Simulation summary

| crystal | space group | system | functional | remark | result |
|---|---|---|---|---|---|
| MgZnSe2 | P-4m2 | interstitial B, an ordered alloy | HSE06 | a lower state may be missing; a charge may not be stable; this method missed its lab check on levels | ZPL (h⁺ capture at q = 0) 2.33 eV; d_FC (hole capture, initial charge state 0) 1.26 eV; luminescence peak if a centre of charge 0 captures a hole radiatively 1.07 eV; PL FWHM (300 K, hole capture, initial charge 0) 0.63 eV |
| ordered Mg₀.₇₅Cd₀.₂₅Te | No. 215 | Re substituting for Mg, chemically ordered alloy | r²SCAN+rVV10 with HSE06 band edges | - | zero-phonon transition energy for electron capture by the q = +2 defect 2.13 eV; structural relaxation energy after a defect of charge +2 captures an electron 0.19 eV; mean phonon energy ħω for electron capture at q = +2 25 meV; lower bound to the Huang-Rhys S factor for electron capture at a centre in charge state +2 7.7; classical barrier for electron capture by multiphonon emission at a center of charge +2 4.91 eV; FWHM at room temperature of the luminescence from electron capture by a centre of charge +2 0.24 eV |